C20H10N2 (P-1), at p = 4 GPa by r2SCAN+D3(BJ) -> lowest q = 0 optical phonon frequency ν_opt (minus sign if imaginary) 62.35 cm^-1
AgCdCO3H (P-6m2) by SevenNet-0+D3(BJ) (machine-learned potential) -> lowest q = 0 optical phonon frequency ν_opt (minus sign if imaginary) -132.6 cm^-1
MnIr2Al3 (P4/mmm) by r2SCAN (remark: doubtful) -> lowest q = 0 optical phonon frequency ν_opt (minus sign if imaginary) 92.55 cm^-1
GaScGe (Cmcm) by PET-MAD-S 1.6 (machine-learned potential) -> lowest q = 0 optical phonon frequency ν_opt (minus sign if imaginary) 88.03 cm^-1
CdPtF6 (P-31c) by PBEsol -> lowest q = 0 optical phonon frequency ν_opt (minus sign if imaginary) 68.28 cm^-1
Ni2Ca3O5 (Cmmm) by PET-OMat-S (machine-learned potential) -> lowest q = 0 optical phonon frequency ν_opt (minus sign if imaginary) -89.84 cm^-1
Ti2Co3Nb (P4/mmm) by PBEsol -> lowest q = 0 optical phonon frequency ν_opt (minus sign if imaginary) 103.0 cm^-1
BaHSeBr (P6_3mc) by N12 -> lowest q = 0 optical phonon frequency ν_opt (minus sign if imaginary) 27.02 cm^-1, ⟨ε∞⟩ 3.421, long-wavelength index of refraction (isotropic average) 1.850, linear birefringence (e-ray index minus o-ray index) -0.100
ScB4As5 (I-4) by PET-MAD-S 1.6+D3(BJ) (machine-learned potential) -> lowest q = 0 optical phonon frequency ν_opt (minus sign if imaginary) 74.91 cm^-1
ZnAu5Na (I-4m2) by MACE-MPA-0 (machine-learned potential) -> lowest q = 0 optical phonon frequency ν_opt (minus sign if imaginary) 22.98 cm^-1
PdNiMn2 (P4/nmm) by PET-OMat-S (machine-learned potential) (remark: not the ground state) -> lowest q = 0 optical phonon frequency ν_opt (minus sign if imaginary) 70.63 cm^-1
Ba2SrAl2SnS9 (P-3m1) by MACE-MPA-0 (machine-learned potential) -> lowest q = 0 optical phonon frequency ν_opt (minus sign if imaginary) -70.02 cm^-1
K2MgSiTeSe3 (Cm) by PET-OMat-S (machine-learned potential) -> lowest q = 0 optical phonon frequency ν_opt (minus sign if imaginary) 51.09 cm^-1
Ba2CuFeO3S (P4/nmm) by MACE-MPA-0 (machine-learned potential) -> lowest q = 0 optical phonon frequency ν_opt (minus sign if imaginary) 26.58 cm^-1
C3H5AuClN (P2_1/m), at p = 0.5 GPa by HSE06+D3(BJ) -> lowest q = 0 optical phonon frequency ν_opt (minus sign if imaginary) 32.61 cm^-1
TaCoGe2 (P4/nmm) by PBEsol -> lowest q = 0 optical phonon frequency ν_opt (minus sign if imaginary) 82.48 cm^-1